DFT results

transition-state theory on r2SCAN+rVV10 gives the reaction O-H* + SiMe2(C2H4CF3)(NMe2) → O-SiMe2(C2H4CF3)* + HNMe2 (SiMe2(C2H4CF3)(NMe2) = (dimethylamino)dimethyl(3,3,3-trifluoropropyl)silane) on amorphous SiO2 surface bearing 4.1 OH groups per nm² (1.45 nm² supercell, gas pressure 10 Pa) (remark: this method missed its lab check on sticking probabilities; one patch of a glass that a learned potential made; the saddle may be that of another motion; the slab has a lower form) an Arrhenius activation energy of the reaction from the adsorbed state at 250 °C of 0.58 eV, a log10 A (s⁻¹), reaction from the adsorbed state, 250 °C of 11.7, a log10 of the first-order rate constant for reaction of the adsorbed species, in s⁻¹, at 250 °C of 6.0, a base-10 logarithm of the reverse rate coefficient in s⁻¹ at 250 °C of 0.8 and a log10 of the reactive sticking coefficient at 250 °C of -3.1.
PBEsol on r2SCAN geometries gives the (0001) extrinsic stacking fault in BeO (beryllium oxide) (space group P63mc) (remark: not checked against measurements) a fault energy per unit area of 108 mJ/m².
PBEsol on rescaled r2SCAN geometries predicts that the chlorine interstitial (Cl_i) in TaC (tantalum carbide) (space group Fm-3m) (Cl pushes one C aside and takes its lattice position, Cl2 atmosphere at 1 bar, barring compound formation) (remark: not checked against measurements; the small cell strains the interstitial, raising its energy) has a log₁₀ solubility of Cl (Cl/host atomic ratio) at 100 °C of -115.7, a log₁₀ solubility of Cl (Cl/host atomic ratio) at 400 °C of -66.0 and a log₁₀ solubility of Cl (Cl/host atomic ratio) at 800 °C of -42.8.
r2SCAN-D4/SMD//B3LYP-D4 with no outer waters gives the aqueous conversion of [Ca(C4H4O6)(H2O)5] (dodecahedral, singlet, ligand bound by 2 alcohol OH and 1 carboxyl O, protonated at coordinated alcohol O ×2) to [Ca(C4H4O6)(H2O)6] (capped square antiprismatic, singlet, ligand bound by 2 alcohol OH and 1 carboxyl O, protonated at coordinated alcohol O ×2) (balanced by liquid water; ligand, in any protonation state: L-tartrate) (remark: not checked against measurements) a ΔG⦵ at 25 °C of 13.0 kJ mol⁻¹.
DFT (r2SCAN) gives an N dangling bond (backed by three Ga) with added H near the interface of SiO2 on the polar faces of GaN (depth 1.1 Å in the GaN, N-polar (000-1) face against SiO2, interface 2) (remark: one site in one model; this method missed its lab check) a N–H bond length in charge state 0 of 1.027 Å, a harmonic N–H stretching wavenumber in charge state 0 of 3329 1/cm, an anharmonic ν̃(N–H) stretch, charge state 0 of 3164 1/cm, a harmonic N–deuterium stretch wavenumber, q = 0 of 2433 1/cm and an anharmonically corrected N-D stretch wavenumber for charge state 0 of 2344 1/cm.
HSE06 on r2SCAN geometries predicts that an O atom (bonded to 4 Zn; 3.38 Å from the defect) at interstitial H (charge +1; as a hydroxyl; nearest metals Ga at 2.3 Å, Zn at 2.6 Å, Ga at 2.7 Å, Zn at 2.9 Å and Zn at 3.1 Å) in amorphous Ga-Zn oxide (Ga:Zn = 1:5) (remark: such values missed their lab check; a learned potential made the glass) has a nuclear quadrupole coupling constant C_Q of ¹⁷O of -1.58 MHz.
ωB97M-V/C-PCM//B3LYP-D4 predicts that the breaking of the Ge-O bond in a cluster model of GeO2, GeCl2(OH)-OGeH3, on reaction with HCl in the aqueous phase (with 3 extra water molecules treated explicitly, 1 mol L⁻¹ preassembled etchant, via an associative pathway) (remark: this method missed its lab check) has a Gibbs free energy of activation ΔG‡ at 25 °C for the greatest climb from the reactants or any previously reached minimum of 34.0 kJ mol⁻¹ and a decadic logarithm of the Eyring–Polanyi rate per bond in s⁻¹ at 25 °C with the pre-formed etchant complex at 1 mol dm⁻³ of 6.8.
PBE0-D3(BJ)//ωB97X-D3(BJ) gives the gas-phase dissociative ionization e⁻ + SiF(OEt) → Si(OEt)⁺ + F + 2 e⁻ (remark: not checked against measurements) a thermodynamic threshold energy at 0 K of 12.51 eV.
ωB97M-V//ωB97X-D3(BJ) gives the gas-phase dissociation dmae⁻ → (CH3)2NCH2CHO + H⁻ (parent molecule: 2-dimethylaminoethoxyl radical) (remark: not checked against measurements) an energy change on dissociation at 0 K of 1.74 eV.
r2SCAN-D4//ωB97X-D3(BJ) gives the gas-phase dissociative ionization e⁻ + CFCl3 → CFCl2 + Cl⁺ + 2 e⁻ a thermodynamic threshold energy at 0 K of 16.06 eV.
CCSD(T)//ωB97X-D3(BJ) gives gaseous SiMeF3 (name: trifluoro(methyl)silane) (remark: the ion is at best metastable) an adiabatic electron affinity Eea of -1.05 eV.
rev-vdW-DF2 on r2SCAN+rVV10 geometries predicts that a single Ag atom on freestanding monolayer h-BN with a single B vacancy whose 3 rim atoms are exchanged for O (remark: the same calculation in r2SCAN+rVV10 missed its lab check) has a depth of the deepest binding site below the free-atom energy (positive if bound) of 0.20 eV, a penetration transition-state energy vs. free atom of 3.43 eV, a relative energy of the deepest site (zero: adatom on pristine sheet) of -0.02 eV and an energy change from an adatom on the pristine sheet to the transition state for crossing the sheet of 3.60 eV.
DFT (r2SCAN) predicts that a Zn atom (bonded to 4 O; 3.96 Å from the defect) at an O vacancy (charge +2; the missing O was bonded to 4 In; nearest metals In at 2.1 Å, In at 2.2 Å, In at 2.6 Å, In at 2.9 Å and In at 3.5 Å) in a-In–Ga–Zn–O with cation ratio In:Ga:Zn = 2:1:1 (remark: such values missed their lab check; a learned potential made the glass; the sign means little, as η is near 1) has a ⁶⁷Zn quadrupolar coupling constant C_Q of -16.1 MHz and an asymmetry parameter η of the electric field gradient tensor of 0.92.
HSE06 ΔSCF on r2SCAN+rVV10 geometries predicts that a Cl atom (in Cl2HSi; bonded to Si; accepting an H bond from O; one of 2 alike) of reacted SiHCl3 (split into Cl2HSi (on O) and Cl (on Ga)) on amorphous InGaZnO4 bearing 6.9 OH groups per square nanometer (adsorbate coverage of 0.86 per nm²) (remark: its lab check passed, but had no case like this; one small patch, and a learned potential made the glass; the surface is metastable, as it has a lower form; other products may be lower) has a Cl 2p3/2 core-level binding energy (CLBE, from the surface's pre-adsorption vacuum level, aligned to one measured peak) of 205.34 eV.
scalar-relativistic ωB97M-V gives the Y + Pd system (two neutral atoms in free space) (lowest-lying state found, classical elastic scattering, repulsive part of the interaction, vs. relative kinetic energy) (remark: not checked against measurements) a σm at 100 eV of 4.60 Å², a σm at 300 eV of 3.03 Å², a σm at 1000 eV of 1.76 Å² and a σm at 3000 eV of 0.928 Å².
rev-vdW-DF2 predicts that Co(CO)2(NO) adsorbed on the Si-terminated CoSi2(111) surface precovered with 16.1 Si atoms/nm² (slab cell with a surface area of 1.12 nm²) (remark: this method missed its lab check on clean surfaces) has a formation energy referenced to solid Co and gas-phase CH4, H2O, NH3 and H2 of 5.90 eV.
HSE06-D3(BJ)//r2SCAN+rVV10 predicts that the reaction N-H* + Mo(MeCp)(CO)2(NO) → N-Mo(CO)2(NO)* + MeCpH (Mo(MeCp)(CO)2(NO) = dicarbonyl(methylcyclopentadienyl)(nitrosyl)molybdenum) at a full inhibitor layer of acetylacetone (enol) (bound by Hacac + NH2* → C5H7O2* + NH3; 3.4 per nm²) on a-Si3N4 with 4.3 NH2/nm² and 4.3 NH/nm² (in-plane cell area 1.16 nm²) (remark: not checked against measurements; from a constrained structure, not a true saddle; its edge-sharing tetrahedra may be unusually reactive; one patch of a glass that a learned potential made; the slab has a lower form) has a saddle-point energy relative to the isolated reactants of 5.19 eV, a surface reaction barrier starting from the adsorbed state of 5.83 eV and a transition-state destabilization by the inhibitor (positive if raised), inhibited minus uninhibited surface at their respective best sites of 4.71 eV.
r2SCAN+rVV10 predicts that Al(Zr) substitutional point defect at the 180° domain wall with (010) wall plane in FE orthorhombic Pca2_1 ZrO2 (defect at (0, 0, 0) of the nonpolar prototype cell, charge state -1, one per 54 Å² of a Pbca-type wall that reverses the tetragonal pattern, keeps polar-layer registry and moves with O crossing the cation plane) (remark: not checked against measurements) has a barrier to domain-wall motion in the defect-free reference, same wall area of 0.656 eV.
rev-vdW-DF2 gives the elementary step SiF2I2* → SiF2I* + I* on the Si-terminated (011) surface of MnP-type RhSi (axes b < a < c) (remark: not checked against measurements) a reaction energy relative to isolated adsorbed species, without coadsorbate interactions of -1.55 eV.
rev-vdW-DF2 gives Ta(NH2)I5 adsorbed on the N termination of epsilon-TaN(10-11) (remark: some starts fell apart, so it may be short-lived) a total net Bader charge summed over the adsorbate atoms of -1.06 e, a ΔΦ_ads at an area of 1.12 nm² per adsorbate of 0.08 eV and a largest harmonic frequency of the adsorbed species of 3445 1/cm.
RPBE//rev-vdW-DF2 gives CH2OH* → CHOH* + H* on Al/Ni-terminated NiAl(110) (remark: not checked against measurements) a reaction energy relative to isolated adsorbed species, without coadsorbate interactions of 0.47 eV.
DFT (PBEsol) predicts that BaMg2Ge2 (barium magnesium germanide) (space group I4/mmm) (r2SCAN-relaxed structure) has an a-axis ρ₀λ figure of merit in the constant-mean-free-path approximation of 43.4 ×10⁻¹⁶ Ω m², a resistivity–mean free path product for transport along c, constant-λ approximation of 32.3 ×10⁻¹⁶ Ω m² and a resistivity × mean free path (constant MFP, based on direction-averaged conductivity) of 38.9 ×10⁻¹⁶ Ω m².
r2SCAN+rVV10 on r2SCAN geometries predicts that the recoil ejection of Cl from the surface of (111)-oriented Si slab with each top Si atom singly terminated by Cl (T = 0 K, cell area A = 1.15 nm², outward recoil ⊥ surface, outermost Cl bound to 1 surface Si) (remark: the same calculation in r2SCAN missed its lab check on differences between elements' cohesive energies) has an energy cost of removing a neutral chlorine atom with all atomic positions fixed of 4.17 eV.
r2SCAN+rVV10 predicts that S substituting for Pd in freestanding pentagonal-structured monolayer PdS2 has a most stable charge state for EF at midgap of 0.00 e.